PBEsol predicts that V2AgScO7 (space group C2) has an average volume per atom of 13.5 Å^3/atom.